Simulation summary

[PET-MAD-S 1.6 (machine-learned potential)] Mg2CdCaS4 [Cm]: atomic volume = 25.3 Å3/atom